Calculated properties

Calculations on Hg₂CdSeTe₂ (100) (space group Imm2, orthorhombic) (4.5 Å thin film) with HSE06 (remark: doubtful: it includes the strain energy of another functional's geometry) yield a surface energy γ of 0.1 J/m². Calculations on the (110) surface of Sc2Cu2Sn (space group Cmmm) (11.8 Å film) with r²SCAN+SOC yield a surface energy γ of 1.6 J/m². Calculations on the (10-10) surface of HfPdAs (space group P-62m) (17.2 Å film) with r2SCAN yield a surface energy γ of 1.6 J/m². Calculations on ScFrSe₂ (11-20) (space group P6₃/mmc, hexagonal) (10.0 Å thin film) with vdW-DF2 (remark: doubtful: it includes the strain energy of another functional's geometry) yield a surface energy γ of 0.3 J/m². With r2SCAN, we obtain for In₃Sr₂ (100) (space group Fdd2, orthorhombic) (11.3 Å thin film) a surface energy γ of 0.7 J/m². Calculations on InAgRbCl₆ (100) (space group C2, monoclinic) (10.4 Å thin film) with r²SCAN+D3(BJ)-ATM yield a surface energy γ of 0.2 J/m². With LDA, we obtain for Mg₂SrF₆ (10-11) (space group P-31m, trigonal) (13.6 Å thin film) (remark: doubtful: it includes the strain energy of another functional's geometry) a surface energy γ of 0.8 J/m². Calculations on LaCaBa (100) (space group P4/nmm, tetragonal) (5.9 Å thin film) with PET-OMat-S (machine-learned potential) yield a surface energy γ of 0.5 J/m². With HSE06, we obtain for the (001) surface of Fe5Co6Al (space group Immm) (6.0 Å film) (remark: doubtful: it includes the strain energy of another functional's geometry) a surface energy γ of 2.7 J/m². Calculations on Ti₄HfN₅ (010) (space group Immm, orthorhombic) (8.6 Å thin film) with PET-OMat-S (machine-learned potential) yield a surface energy γ of 1.1 J/m². With r²SCAN+D3(BJ), we obtain for Ga₂GeO₅ (001) (space group Cmcm, orthorhombic) (14.4 Å thin film) (remark: doubtful: it includes the strain energy of another functional's geometry) a surface energy γ of 1.4 J/m². With mBEEF, we obtain for the (100) surface of ThCr2Si2-type SrCo2Si2 (space group I4/mmm) (3.9 Å film) (remark: doubtful: it includes the strain energy of another functional's geometry) a surface energy γ of 1.6 J/m².